Calculated properties

a Si dangling bond (backed by two Si and one Ge) with added H near the interface of nitrided SiO2 on Si0.75Ge0.25(110) strained to Si, 0.7 Å into the Si0.75Ge0.25 from interface 1 by r²SCAN (remark: one site in one model; this method missed its lab check) => Si-H bond distance, charge state 0 1.490 Å, harmonic ν(Si-H) at charge state 0 2181 cm-1, anharmonic ν(Si-H), q = 0 2114 cm-1, Si-D stretch frequency in the harmonic approximation, charge state 0 1569 cm-1, anharmonic Si-D stretch wavenumber at charge state 0 1534 cm-1